DFT results

4H-BaRuO3, substitutional Bi on the Ru site, 1/8 substitution
functional: r2SCAN+rVV10
electronic density of states near the Fermi level (within about 0.4 eV): 0.585 states/eV per atom

Fe3PtNi4 (R-3m), neutral Fe monovacancy, 32 atoms/cell
functional: HSE06 hybrid DFT
remark: doubtful: the cells may be in different spin or electronic states, so their differences needn't come from the stated change
electronic density of states near the Fermi level (within about 0.4 eV): 0.247 states/eV per atom
near-E_F spin polarization: -29.02 %
total spin moment per cell: 50.41 μB
maximum atom-resolved spin moment: 3.389 μB

Hf2Zr2NbS10 (P-3m1), neutral Hf monovacancy, 45 atoms/cell
functional: HSE06+D3(BJ)
remark: doubtful: the cells may differ in a second way, such as a distortion that only some of them made, so their differences needn't come from the stated change
electronic density of states near the Fermi level (within about 0.4 eV): 0.051 states/eV per atom

Hf2TaSe3Te3 (Cm), neutral Te monovacancy (next to 2 Hf and 1 Ta), 27 atoms/cell
functional: HSE06+D3(BJ)
electronic density of states near the Fermi level (within about 0.4 eV): 0.333 states/eV per atom

ZrMo2B4 (C2/m), W substituting for Mo, 1 in 10
functional: GGA-PBEsol
electronic density of states near the Fermi level (within about 0.4 eV): 0.356 states/eV per atom

TaWN2 (P3m1), substitutional Se on the N site (next to 4 W), doped with 6.25% selenium
functional: HISS
remark: doubtful: the cells may differ in a second way, such as a distortion that only some of them made, so their differences needn't come from the stated change
electronic density of states near the Fermi level (within about 0.4 eV): 0.242 states/eV per atom

Ca2PtAl3 (R-3m)
functional: LAK
electronic density of states near the Fermi level (within about 0.4 eV): 0.420 states/eV per atom

La2AuGa7 (P-4m2)
functional: HSE06 hybrid DFT
electronic density of states near the Fermi level (within about 0.4 eV): 0.225 states/eV per atom

TaMo2RuGe8 (Pm), neutral Ge monovacancy (site 6 of 8), 24 atoms/cell
functional: GGA-PBEsol
electronic density of states near the Fermi level (within about 0.4 eV): 0.417 states/eV per atom

YZr2Ga9 (P4/mmm), substitutional Nb on the Zr site, 1/4 substitution
functional: GAM
electronic density of states near the Fermi level (within about 0.4 eV): 0.423 states/eV per atom

YScMn2CSi2 (Cm), Ni substituting for Mn (site 1 of 2), 1 in 8
functional: r2SCAN meta-GGA
electronic density of states near the Fermi level (within about 0.4 eV): 0.494 states/eV per atom
near-E_F spin polarization: -3.95 %
total spin moment per cell: 10.69 μB
maximum atom-resolved spin moment: 1.927 μB

NbWMoS6 (P3m1), neutral Nb-on-Mo antisite, 36-atom cell
functional: r2SCAN+D3(BJ)
electronic density of states near the Fermi level (within about 0.4 eV): 0.336 states/eV per atom